{"formula": "WMoSe4", "sg": "P-6m2", "case": "V substituting for W, 1 in 4", "xc": "rev-vdW-DF2", "substitution energy [eV]": -0.33}
{"formula": "monoclinic In3NP2", "sg": "Pm", "case": "O(N) center (site 2 of 2), 1/4 substitution", "xc": "DFT (r2SCAN)", "substitution energy [eV]": -2.36}
{"formula": "trigonal Zn6SSe5", "sg": "P3m1", "case": "P(S) center, 1/4 substitution", "xc": "PET-OMat-S (machine-learned potential)", "substitution energy [eV]": 1.48}
{"formula": "rhombohedral TaTiCN", "sg": "R3m", "case": "Bi(Ti) center, 1/13 substitution", "xc": "r2SCAN+D3(BJ)", "substitution energy [eV]": 9.00}
{"formula": "sylvanite AgAuTe4", "case": "Se(Te) center (3-fold site), 1/16 substitution", "xc": "SevenNet-l3i5 (machine-learned potential)", "substitution energy [eV]": -0.01}
{"formula": "trigonal Al2SrSi2", "sg": "P-3m1", "case": "Ga(Si) center, 1/12 substitution", "xc": "SevenNet-l3i5 (machine-learned potential)", "substitution energy [eV]": 0.29}
{"formula": "rhombohedral Cd6SSe5", "sg": "R3", "case": "Sb(Cd) center (site 1 of 4), 1/12 substitution", "xc": "DFT (r2SCAN)", "substitution energy [eV]": 2.66}
{"formula": "hexagonal tantalum nitride", "sg": "P63/mmc", "case": "O(N) center, 1/18 substitution", "xc": "DFT-PBE", "substitution energy [eV]": -0.38}
{"formula": "ZrSnS3Se", "sg": "P3m1", "case": "N substituting for Se, 1 in 4", "xc": "DFT (LDA)", "remark": "doubtful: it includes the strain energy of another functional's geometry", "substitution energy [eV]": 2.02}
{"formula": "Ni2In3", "sg": "P-3m1", "case": "Ga substituting for In (6-fold site), 1 in 18", "xc": "PET-MAD-S 1.6 (machine-learned potential)", "substitution energy [eV]": -0.20}
{"formula": "WCu2P2Cl2", "case": "Nb(W) center in a sheet, 1/4 substitution", "xc": "PET-OMat-S (machine-learned potential)", "substitution energy [eV]": -1.15}
{"formula": "rutile NiF2", "sg": "P42/mnm", "case": "Se substituting for F, under -0.8% of biaxial strain in the (001) plane, 1 in 16", "xc": "DFT-PBEsol", "substitution energy [eV]": 4.32}